Computed values

Crystal; Space group; Case; Method; Result; lab value
Sn3Ge2; Cm; -; PBEsol; density of states N(E) averaged over approximately EF ± 0.2 eV 0.436 states/eV per atom; -
Ba2Zn2Pb; #15; -; r²SCAN+SOC; density of states N(E) averaged over approximately EF ± 0.2 eV 0.601 states/eV per atom; -
MoRu6Co3; #156; biaxially strained by +1% in the (10-10) plane; r2SCAN; "density of states N(E) averaged over approximately EF ± 0.2 eV 0.875 states/eV per atom; spin polarisation near the Fermi level -21.26 %; maximum atom-resolved spin moment 1.966 μB; total energy per atom referenced to zero strain 3.743 meV/atom; mean in-plane normal stress in the tension-positive convention 4.573 GPa"; -
YNi2; Fd-3m; -; r2SCAN; density of states N(E) averaged over approximately EF ± 0.2 eV 0.480 states/eV per atom; -
TaNbRh6; #123; -; PBEsol; density of states N(E) averaged over approximately EF ± 0.2 eV 0.530 states/eV per atom; -
Lu2NiIrAl4; Amm2; -; MS-PBEl; density of states N(E) averaged over approximately EF ± 0.2 eV 0.514 states/eV per atom; -
Fe3Sn2; #166; uniaxial [0001] strain of +3%; TASK; "density of states N(E) averaged over approximately EF ± 0.2 eV 0.522 states/eV per atom; spin polarisation near the Fermi level -38.98 %; maximum atom-resolved spin moment 2.680 μB"; unstrained Fe3Sn2 (rhombohedral, R-3m): ordered moment 2.02 μB (for Fe, 4.2 K)
Ag5Al4; #71; -; LAK; density of states N(E) averaged over approximately EF ± 0.2 eV 0.325 states/eV per atom; -
TaPt2Cu; #123; -; LDA; "density of states N(E) averaged over approximately EF ± 0.2 eV 0.575 states/eV per atom; avg. Fermi velocity vF 5.106 10⁵ m/s"; -
SnB2VO6; #148; uniaxial [0001] strain of -0.8%; PBEsol; "density of states N(E) averaged over approximately EF ± 0.2 eV 0.513 states/eV per atom; spin polarisation near the Fermi level 100 %; maximum atom-resolved spin moment 0.849 μB; total energy per atom referenced to zero strain 0.179 meV/atom; axial stress under uniaxial loading (tensile positive) -0.597 GPa"; -
K2Cu2CrTe4; #12; -; HSE06; "density of states N(E) averaged over approximately EF ± 0.2 eV 0.213 states/eV per atom; spin polarisation near the Fermi level 7.88 %; maximum atom-resolved spin moment 3.455 μB"; -
CuSnSb; I4mm; -; LDA; "density of states N(E) averaged over approximately EF ± 0.2 eV 0.432 states/eV per atom; avg. Fermi velocity vF 8.713 10⁵ m/s"; -